First-principles data

formula; system; theory; remark; result
antiparallel bilayer of Bi2Te3 in AbCaB CbAcB stacking; sites labeled bottom to top, uppercase for anions and lowercase for cations; r2SCAN+rVV10; not checked against measurements; "energy of the top of the valence band measured from the vacuum level on the upper side, at 0.04 of the distance from Γ to K -5.299 eV; layer-resolved VBM weight (layer 1, numbered bottom to top) 49 %; layer-resolved VBM weight (layer 2, numbered bottom to top) 51 %; E_CBM at Γ w.r.t. the vacuum above the top surface -4.338 eV; contribution of layer 1 from the bottom to the conduction band minimum 42 %; contribution of layer 2 from the bottom to the conduction band minimum 58 %"
a parallel bilayer of GaSe in AbbA BccB stacking; at -2% biaxial strain, sites lettered from the bottom, anions in capitals; LDA; not checked against measurements; "valence-band maximum (VBM) vs. vacuum above the slab -5.739 eV; conduction band edge Ec relative to the vacuum level on the upper side -3.899 eV"